DFT results

## IGZO [P2/m], Li(Zn)–N(O), Ga and Zn ordered in rows, charge +3, spin 1/2, on the O site with 2 Ga and 2 Zn at a mean 1.99 Å, about C1 symmetry, nucleus: O with 1 N at 1.38 Å and 2 Ga at 2.00 to 2.11 Å, 1.38 Å from the atom with the most spin
PBEsol on HSE06 geometries results
isotropic ¹⁷O hyperfine coupling a: -4.55 MHz
axial ¹⁷O hyperfine coupling b (A∥ = a + 2b): -20.2 MHz
quadrupole coupling eQVzz/h of ¹⁷O: -11.1 MHz
net spin on the atom (in its Voronoi cell): 0.114 electrons